Simulation summary

When tetragonal FePtPdNi [I-4m2, #119] is calculated with PET-OMat-S (machine-learned potential) (remark: without LO-TO splitting), the highest optical phonon frequency at Γ is 244 cm-1. When Br on the Ge site in pyrite-type GeN$_{2}$ (sublattice concentration 1/8) is calculated with rMS-RPBEl, the substitutional energy is 8.28 eV. When Br substituting for I in a sheet of CaTlTeI (1 in 9) is calculated with r2SCAN, the a is 4.517 Å, the distance between the outermost atomic planes is 5.526 Å, the mean dopant–neighbour distance over the 3 closest atoms is 2.926 Å and the per-atom area change ΔA/A$_{0}$ is -0.507 %. When an isolated sheet of rhombohedral CdCl$_{2}$ [R-3m, #166] (layer count 5) is calculated with rev-vdW-DF2 (remark: doubtful), the hole effective mass m$_{h}$* harmonically averaged over directions is 4.685 m_e.